Computed values

* bis(N,N'-diisopropylacetamidinato)magnesium adsorbed on α-cristobalite SiO2(101) with 4.9 single silanols per nm², coverage 0.61 per nm², intact: r²SCAN+rVV10 (remark: this method missed its lab check; at best metastable, as a reacted form is lower in r2SCAN+rVV10) adsorption energy (negative if bound) -1.56 eV